r2SCAN gives ordered In0.8Ga0.2P in I-4 a directionally averaged hole effective mass (harmonic mean) of 0.181 m0. PBEsol gives CdNaPTe4 in I-4 a directionally averaged hole effective mass (harmonic mean) of 0.956 m0. HLE16 gives BaO3 in Aea2 a directionally averaged hole effective mass (harmonic mean) of 3.382 m0. r2SCAN+D3(BJ) predicts that OsLiCsO4 in I-4 (remark: doubtful) has a directionally averaged hole effective mass (harmonic mean) of 8.915 m0. LDA predicts that HfSi2GeO8 in Cmmm has a directionally averaged hole effective mass (harmonic mean) of 1.541 m0. LDA predicts that Bi3AsO4F4 in P1 (remark: doubtful) has a directionally averaged hole effective mass (harmonic mean) of 0.909 m0. r2SCAN+rVV10 gives PtPdTe2O6 in P-1 a directionally averaged hole effective mass (harmonic mean) of 1.537 m0, a largest normal-mode wavenumber at the simulation cell's Brillouin-zone center of 713.2 cm⁻¹ and an excess enthalpy over a mechanical mixture of P21/m PdTeO3 and P21/m PtTeO3 of -1.942 meV/atom. rMS-RPBEl gives InCsSe in C2/m (remark: doubtful) a directionally averaged hole effective mass (harmonic mean) of 1.313 m0. PBEsol predicts that KRb2TeH in P4/mmm has a directionally averaged hole effective mass (harmonic mean) of 0.711 m0, an arithmetic mean of the Voigt and Reuss shear moduli of 11.33 GPa, a VRH Young's modulus of 27.35 GPa, an elastic modulus C11 of 35.11 GPa and an elastic modulus C12 of 3.59 GPa. mBEEF gives Ba2CdF6 in P-3m1 (remark: doubtful) a directionally averaged hole effective mass (harmonic mean) of 2.441 m0. PBEsol predicts that In3Al2P5 in I-4m2 has a directionally averaged hole effective mass (harmonic mean) of 0.229 m0, an arithmetic mean of the Voigt and Reuss shear moduli of 36.82 GPa, a VRH Young's modulus of 94.87 GPa, an elastic modulus C11 of 132.2 GPa and an elastic modulus C12 of 34.60 GPa. AK13 predicts that PbIrNb in F-43m has a directionally averaged hole effective mass (harmonic mean) of 0.373 m0. PBEsol gives Sn2CaSrO6 in Amm2 (remark: doubtful) a directionally averaged hole effective mass (harmonic mean) of 1.100 m0. HSE06 gives GaAuTe2 in I-42d (remark: doubtful: the gap is so narrow that the bands may be inverted) a directionally averaged hole effective mass (harmonic mean) of 0.062 m0. TPSS predicts that RbAsS2 in Cc (remark: doubtful) has a directionally averaged hole effective mass (harmonic mean) of 2.184 m0. LDA predicts that In2Al2AsSb3 in P-4m2 (remark: doubtful: the gap is so narrow that the bands may be inverted) has a directionally averaged hole effective mass (harmonic mean) of 0.059 m0. SCAN+rVV10 gives Ag3CuRb2Fr2Te4 in Cm a directionally averaged hole effective mass (harmonic mean) of 0.137 m0. LDA gives Sr5CaO6 in C2/m a directionally averaged hole effective mass (harmonic mean) of 0.804 m0. revTPSS gives Mg3Ge2CN6 in C2/m a directionally averaged hole effective mass (harmonic mean) of 0.943 m0. r2SCAN+D3(BJ) predicts that B2Al2PAs3 in Cm has a directionally averaged hole effective mass (harmonic mean) of 0.317 m0. PBEsol gives BaHfSb2O8 in C2/m (remark: doubtful) a directionally averaged hole effective mass (harmonic mean) of 3.345 m0. MS0 gives Be3MgO4 in Cm (remark: doubtful) a directionally averaged hole effective mass (harmonic mean) of 1.671 m0. r2SCAN predicts that ScBiO4 in Cmmm has a directionally averaged hole effective mass (harmonic mean) of 1.659 m0, an arithmetic mean of the Voigt and Reuss shear moduli of 78.06 GPa, a VRH Young's modulus of 202.2 GPa, a ν_H of 0.295 and a longitudinal acoustic velocity (polycrystalline average) of 6.296 km s⁻¹. r2SCAN gives ZnCaGeS4 in I-4 a directionally averaged hole effective mass (harmonic mean) of 1.026 m0. PBEsol gives InCd2LiTe4 in I-42m a directionally averaged hole effective mass (harmonic mean) of 0.253 m0, an arithmetic mean of the Voigt and Reuss shear moduli of 12.12 GPa, a VRH Young's modulus of 32.34 GPa, an elastic modulus C11 of 41.73 GPa, an elastic modulus C12 of 26.68 GPa and an elastic modulus C13 of 27.81 GPa. r2SCAN+SOC gives CsZnGaF6 in P312 (remark: doubtful) a directionally averaged hole effective mass (harmonic mean) of 5.732 m0. SG4 gives CaSr2BaSe3S in Pm a directionally averaged hole effective mass (harmonic mean) of 0.435 m0. mBJ predicts that Li6S2Se in I4/mmm (remark: doubtful) has a directionally averaged hole effective mass (harmonic mean) of 0.909 m0. SOGGA11 predicts that IrCsSe2 in P63/mmc has a directionally averaged hole effective mass (harmonic mean) of 0.815 m0, an arithmetic mean of the Voigt and Reuss shear moduli of 27.89 GPa, a VRH Young's modulus of 68.55 GPa, an elastic modulus C11 of 118.6 GPa and an elastic modulus C12 of 34.05 GPa. r2SCAN gives Al2Ga2Ca2Se7S in Pm (remark: doubtful) a directionally averaged hole effective mass (harmonic mean) of 1.137 m0. EV93 gives Zn6S5Te in P3m1 a directionally averaged hole effective mass (harmonic mean) of 0.347 m0. r2SCAN gives Cs2Li3I5 in C2/m a directionally averaged hole effective mass (harmonic mean) of 1.028 m0, an arithmetic mean of the Voigt and Reuss shear moduli of 6.33 GPa, a VRH Young's modulus of 16.16 GPa, a ν_H of 0.278 and a longitudinal acoustic velocity (polycrystalline average) of 2.304 km s⁻¹.